DFT results

According to r2SCAN meta-GGA, tetragonal CaNi4Sn2 (space group I4/mcm) has a volume of 16 Å³/atom. At the r2SCAN meta-GGA level, monoclinic TiNb5Ni9 (space group Cm) shows a DOS near EF (about ±0.4 eV) of 0.929 states/eV per atom and an energy relative to the composition-weighted average of Ti2Ni3 and Nb2Ni3 in their C2/m forms of 0.934 meV/atom. At the rev-vdW-DF2 level, a sheet of SnInSbTe4 (space group R3m) (2 layers) (remark: doubtful: the gap is so narrow that the bands may be crossed or inverted) shows a theoretical Eg of 0.1 eV. At the DFT (PBEsol) level, monoclinic CaScAuTe3 (110) (space group P2_1/m) (10.9 Å film) shows an E_surf of 0.5 J m⁻². At the r2SCAN meta-GGA level, the neutral point defect V_Sr in monoclinic SrRuCuO5 (space group C2/c) (32-atom cell, from the pure elements) shows an E_form of 8.1 eV. According to r2SCAN+D3(BJ), orthorhombic TaNb2Mo2Si10 (space group Fmmm) has a DOS near EF (about ±0.4 eV) of 0.265 states/eV per atom. According to rev-vdW-DF2, Fe substituting for Ge in ZrGeO4 (space group I41/a) (1 in 8) has a net magnetic moment of the simulation cell (spin only) of 4.001 μB and a maximum atom-resolved spin moment of 3.038 μB. At the DFT-LDA level, the point defect Au_Rh in triclinic Sr5RhAg2 (space group P-1) (1 in 4) (remark: doubtful: it includes the strain energy of another functional's geometry) shows a substitutional energy of -1.2 eV.